Crystal; Space group; System; Functional; Remark; Result
β-Si3N4(0001) with 6.0 NH2 and 6.0 NH per nm²; -; "O atom (in a molecule with no bond to the surface; bonded to H and C; accepting an H bond from N, donating an H bond to N) of intact adsorbed EtCOOH, coverage 0.67 per nm²"; r²SCAN ΔSCF on r²SCAN+rVV10 geometries; not checked against measurements; "core-level O 1s binding-energy shift (relative to O bonded to H and C in gaseous EtCOOH) -3.31 eV; initial-state part of the O 1s shift (relative to O bonded to H and C in gaseous EtCOOH) -1.66 eV; final-state (screening) part of the O 1s shift (relative to O bonded to H and C in gaseous EtCOOH) -1.65 eV"
zircon-type ZrSiO4; -; W interstitial defect (W(i)), most stable configuration on the diffusion path; DFT (PBEsol); not checked against measurements; "relaxation volume in charge state +2 with the Fermi level at the valence band maximum 12.9 Å³; V_rel (q = +2, EF = CBM) 21.2 Å³"
gaseous HfCl(OMe)3; -; name: chlorotrimethoxohafnium; binary-encounter-Bethe (BEB) theory on G0W0 levels//ωB97X-D3(BJ); not checked against measurements; "total electron-impact ionization cross section at 100 eV 21.9 Å²; total electron-impact ionization cross section at 200 eV 17.8 Å²; total electron-impact ionization cross section at 500 eV 10.6 Å²; total electron-impact ionization cross section at 1000 eV 6.47 Å²"
an extra Sn atom in amorphous TiO2; -; mean over cells' lowest sites; r2SCAN meta-GGA; "not checked against measurements; a learned potential made the glass; a charge between them is left out, as it didn't stay on the guest"; (4+/2+) thermodynamic transition level above the valence band edge 2.37 eV
Br/Si(100)-(2×1) (two Br per dimer, one on each atom); -; one impact of a neutral 25 eV Ne atom, normal incidence, impact parameter 0.93 Å to Br (2.1 Å above the top) and 0.70 Å to Si (at the top), slab at 0 K, depths below the host's highest atom, negative above it; r²SCAN molecular dynamics; one trajectory, not a mean; "slab KE at t = 0.8 fs 0.00 eV; slab KE at t = 5 fs 0.00 eV; slab KE at t = 9.3 fs 0.00 eV; slab KE at t = 13.7 fs 0.18 eV; slab KE at t = 16.9 fs 1.30 eV; slab KE at t = 19.5 fs 3.29 eV"
intermediate of the gas-phase ligand exchange Pt(acac)2 + Al(CH3)2Cl → Pt(acac)Cl + Al(acac)(CH3)2; -; "singlet, with both the old and the new bonds; acac: acetylacetonate"; ωB97M-V//ωB97X-D3(BJ); not checked against measurements; ΔH_298 with respect to the isolated reactants -86.8 kJ/mol
HfZrO4; Pc, No. 7; W–Mg complex (W(Hf)–Mg(Hf)), polar orthorhombic phase, Hf and Zr in alternate (001) planes, charge -1, spin 1/2, about C1 symmetry, nucleus: O with 2 Zr at 2.13 to 2.22 Å, 1 W at 2.15 Å and 1 Mg at 2.16 Å, 2.15 Å from the atom with the most spin; HSE06 hybrid DFT; -; "¹⁷O principal hyperfine coupling constant (smallest in magnitude) 2.71 MHz; principal component of A(¹⁷O) with the second-largest magnitude 4.36 MHz; principal component of A(¹⁷O) with the largest absolute value -9.63 MHz; core-polarization contribution to the ¹⁷O isotropic hyperfine coupling constant 2.17 MHz"
reaction Rh(cyclo[CH2CH2CHCHCH2CHCHCH])(Cp)* → Rh(Cp)* + cyclo[CH2CH2CHCHCH2CHCHCH]* on Rh(100); -; -; rev-vdW-DF2; "this method missed its lab check; an adsorbate's ring lies on the surface, and has nearly left its metal; close to its periodic image, so may depend on the cell's size; DFT didn't follow the whole path; an earlier saddle may be higher"; activation energy from the adsorbed reactant 0.53 eV
a Si dangling bond (backed by three N) with added Cl near the interface of SiO2 on Si3N4 (model 2); -; 2.3 Å into the amorphous Si3N4 from interface 1; r2SCAN meta-GGA; "one site in one model; the site was built around H, so may be tight; a lower structure may be missing; not checked against measurements"; "passivation reaction energy referenced to Cl2 molecules, with the Fermi level at mid-gap of amorphous Si3N4 (negative = exothermic) -3.06 eV; reaction energy for passivating the defect with HCl and liberating 1/2 H2, Fermi level at the middle of the amorphous Si3N4 band gap (exothermic negative) -2.09 eV"
(0001) face of ruthenium with 25% of its hcp hollows filled by oxygen in a 2×2 superstructure; -; "C atom (in a molecule with no bond to the surface; bonded to 3 H and O) of intact adsorbed SiMe3(OMe), at a coverage of 0.99/nm²"; RPBE ΔSCF on r²SCAN+rVV10 geometries; not checked against measurements; core-level C 1s binding-energy shift (relative to C bonded to 3 H and O in gaseous SiMe3(OMe), after adding the adsorbate-free surface's work function) -0.92 eV
4H-SiC; P63mc; N on C's site next to P on Si's site, 4H polytype, charge 0, Cs symmetry, local vibrational mode: the 3rd highest of 3, mostly of atoms other than the defect's P and N, in a phonon gap; RPBE at r²SCAN's lattice; its lab check passed, but had no case like this; harmonic vibrational frequency 673 1/cm
reactant complex of the gas-phase abstraction Cu(Me-amd) + OH → Cu(CH3NC(CH2)NCH3) + H2O; -; "doublet; Me-amd: N,N'-dimethylacetamidinate"; ωB97M-V//ωB97X-D3(BJ); not checked against measurements; ΔH_298 with respect to the isolated reactants -279.5 kJ/mol
amorphous Ga-Zn-O with Ga:Zn = 1:1; -; "Ga atom (with a share of the trapped electrons; neighbours O at 1.87, 1.88 and 1.98 Å; nearest metal Ga at 2.54 Å; 2.83 Å from the defect) at interstitial H (charge -1; as a hydroxyl; nearest metals Ga at 2.4 Å, Ga at 2.6 Å, Zn at 2.7 Å, Ga at 2.8 Å and Ga at 2.8 Å)"; HSE06 ΔSCF on r²SCAN geometries; "not checked against measurements; a learned potential made the glass; metals trap two of the electrons; without the cell's charged background, about 0.2 eV higher per unit of positive charge"; Ga 2p core-level shift (CLS) from the mean Ga binding energy in the pristine film -0.61 eV
Ruddlesden-Popper phase Sr5Ti4O13 with 2 Ca substituted for Sr in a cell of 2 formula units; -; lowest arrangement found, stress-free, space group Cc, the ideal Ruddlesden-Popper cell's axes a ≤ b, single domain at 0 K and fixed strain; DFT (PBEsol); "the same calculation in r2SCAN+rVV10 missed its lab check; a very soft mode makes the permittivity uncertain along one axis; functionals disagree over twofold along one direction; the cell is polar, so this may be a frozen ferroelectric's response"; "⟨εs⟩ 370; zero-frequency relative permittivity along a 530; zero-frequency dielectric constant for E ∥ b 530; static relative permittivity along the c axis 51.1"
Ti substituting for Co at the Σ9 (221)[1-10] symmetric tilt grain boundary in fluorite CoSi2; -; one solute atom per 1.27 nm²; r2SCAN meta-GGA; "not checked against measurements; the solute relaxes over 1 Å off that site"; segregation energy from its most stable form, off the lattice sites beside an empty Co site, in bulk CoSi2 (negative if bound) (most stable site) -2.04 eV
Ta2O5 (amorphous, 4.7 surface OH per nm²); -; "Al atom (in C2H5Al; bonded to C, and to 3 O of the surface) of the adsorbed product of the step O-H* + O-AlEt2* → (O)2AlEt* + C2H6 (earlier: AlEt3 monomer binds at O-H and loses Et as C2H6), at a coverage of 0.79/nm²"; PBEsol ΔSCF on r²SCAN+rVV10 geometries; "not checked against measurements; one small patch, and a learned potential made the glass; the surface is metastable, as it has a lower form; the product may have lower forms"; Al 2p3/2 CLS (reference: Al coordinated to 3 C in a free Et3Al molecule) -0.64 eV
the reaction CHCHC* → CHC* + CH* on Mo/Si-terminated tetragonal MoSi2(110); -; -; rev-vdW-DF2; -; "TS bond distance of the cleaving C–C bond 1.97 Å; ν_imag of the transition state (magnitude, slab frozen) 500 1/cm; net Bader charge of the adsorbate at the transition state -2.79 e; ΔE_ZPE‡ for the forward reaction -0.12 eV"
reconstructed C54 TiSi2(001) slab with 15.3 Br per nm² adsorbed; -; reaction 1/2 Br2(g) → Br(surface), 1.57 nm² surface cell; rev-vdW-DF2//r²SCAN+rVV10; "not checked against measurements; a lower structure may exist; a rebuilt layer, which a real surface needn't reach; r2SCAN+rVV10's magnetism here may be an artefact"; "mean ΔE_rxn from zero up to this coverage -1.48 eV; average ΔE of reaction over the coverage range from 11.5 per nm² to the present coverage -0.86 eV"
GaN with 25% cation-site Cr doping in the layered-hexagonal (h-BN-type) phase, layers held planar; -; stress-free, Ga36Cr12N48 SQS supercell, one configuration; r²SCAN+rVV10; "not checked against measurements; an electronic state is unsure"; "lattice constant a 3.365 Å; unit-cell parameter c 4.448 Å"
Si–O bond cleavage by HF in the low-k organosilicate cluster model Si(CH3)(OH)2-OSiH3 in aqueous solution; -; no extra explicit waters, [etchant] = 1 mol/L, by an associative mechanism; DLPNO-CCSD(T)/CBS//B3LYP-D4 plus ωB97M-V/SMD solvation; "this method missed its lab check; the change with temperature is unreliable"; log₁₀(k_TST/s⁻¹) per bond (80 °C, [etchant] = 1 M) -4.1
amorphous InGaZnO4 with an amorphous SiO2 overlayer; -; "O atom (bonded to 1 Ga at 1.92 Å, 2 Zn at 2.09 to 2.12 Å and 1 In at 2.17 Å; 2.8 Å from the defect's centre; 4.4 Å into the amorphous InGaZnO4 from the interface) at an O vacancy (charge 0; 2.2 Å into the amorphous InGaZnO4 from the interface) in a stack"; HSE06 ΔSCF; "atoms' shifts narrowly missed their lab check; one small model of the interface"; XPS binding-energy shift of O 1s from the same atom's defect-free value -0.13 eV
an O vacancy near the interface of SiO2 on Ge(001); -; 1.7 Å into the amorphous SiO2 from interface 2, at a site bonded to 2 Si; HSE06 hybrid DFT; "one site in one model; shallow levels aren't counted"; single stable charge state over the full range of EF in the Ge gap 0.00 e
first transition state in the aqueous cleavage of the Si-O bond of Si(CH3)2-O in the ring Si(CH3)2O(SiH2O)3 (a cluster model of a low-k organosilicate) by F⁻; -; "3 further explicit waters, etchant at 1 mol/L, associative path; at this point: Si-F forms"; ωB97M-V/SMD//B3LYP-D4; -; "Wiberg bond order (WBO) of the silicon–oxygen bond to the leaving group 0.68; IAO atomic charge at the Si centre 1.67 e; IAO charge q(O) of the leaving atom -1.00 e; Wiberg bond index of the forming Si–F bond 0.23"
Ru2Al3; I4/mmm, No. 139; Zr diffusion by exchange with a vacancy, initial configuration Zr on Ru site plus V(Ru), ground-state pair has Zr shifted to the Al site; r2SCAN meta-GGA; -; "net Bader charge of the Zr atom in the transition state 1.25 e; μ(Zr) at the transition state 0 μ_B; defect relaxation volume in the saddle-point configuration 16.0 Å³; nearest zirconium-aluminum distance at the transition state 2.71 Å; nearest zirconium-ruthenium distance at the transition state 2.79 Å"